First-principles data

## In2Ga4O9 (P-1)
r2SCAN meta-GGA results
elastic shear modulus: 66 GPa
elastic modulus (E): 175 GPa

## La3Zn2Ge2 (Immm)
r2SCAN meta-GGA results
net magnetic moment μ: 0.00 Bohr magnetons per atom

## CaVO2 (R-3m)
r²SCAN+U results
elastic shear modulus: 98 GPa
elastic modulus (E): 240 GPa

## SrCaMgP2 (P3m1)
diffusion Monte Carlo on cohesion (with LDA's fixed nodes) results
cohesive energy E_coh from diffusion quantum Monte Carlo: 3.52 eV per atom

## CaAg2Se2 (P-3m1)
HSE06 hybrid DFT results
calculated direct band gap: 1.49 eV

## ZrTi2Ge (P4_2/n)
r2SCAN meta-GGA results
maximum on-site magnetic moment: 0.79 Bohr magnetons
net magnetization: 0.00 T
unsigned degree of spin polarisation at E_F: 0.00 %
energy advantage of parallel spin alignment over the best alternative arrangement: -45 meV per magnetic atom

## CuPS (Pbcn)
r2SCAN meta-GGA results
compression modulus: 88 GPa

## LaFe9Si4 (I4/mcm), (110) surface
r2SCAN meta-GGA results
surface energy: 1.90 J/m2

## SrH(OH) (P4/nmm)
r2SCAN meta-GGA results
heat of formation: -1.49 eV per atom

## NdFeO3 (Pnma)
r²SCAN+U results
compression modulus: 184 GPa

## K6MgH8 (Fm-3m)
r2SCAN meta-GGA results
elastic shear modulus: 13 GPa
elastic modulus (E): 30 GPa

## Ca2Pb (Pnma)
r2SCAN meta-GGA results
volume: 32.6 Å³/atom

## Zr2NiP2 (P6_3/mmc)
PBEsol+DMFT at 600 K with a fixed double counting, paramagnetic results
PM-state E_gap (DMFT): 0.0 eV
mass enhancement m*/m from DFT+DMFT: 1.03
coefficient of the T-linear electronic heat capacity per formula unit in DMFT: 1.6 mJ/(mol K²)
largest DMFT instantaneous on-site magnetic moment (z component): 0.96 Bohr magnetons
largest long-lived local moment along one axis in paramagnetic DMFT: 0.03 Bohr magnetons

## NaBaAlH6 (Pnma)
HSE06 hybrid DFT results
calculated bandgap: 3.64 eV

## KMnO4 (P2_1/c), non-spin-polarized
r²SCAN+rVV10 results
elastic shear modulus: 13.8 GPa
elastic modulus (E): 35.6 GPa

## wurtzite GaP
r2SCAN meta-GGA results
crystal density: 4.13 g/cc
decomposition energy ΔE_d (compound minus competing phases): 10 meV/atom
cohesive energy of the solid: 3.63 eV per atom
experimental value: GaP (F-43m): cohesive energy 3.56 eV per atom; GaP (zincblende, F-43m): density 4.13 g/cm³ (300 K)